Crystal; Symmetry; Method; Result
Sn₂GeSeTe₂; P3m1, trigonal; GLLB-SC; mean electron mass 0.33 electron masses
Na₂H₄InO₄I; P4/nmm, tetragonal; GGA-PBEsol; hole mass (harmonic mean over directions) 1.171 m_e